Computed values

CsAlBiH [P3m1]
functional: SG4
theoretical energy band gap: 0.61 eV

Fr2CuAgO4 [Amm2], +1% uniaxial strain along [100]
functional: DFT-r2SCAN
theoretical energy band gap: 1.35 eV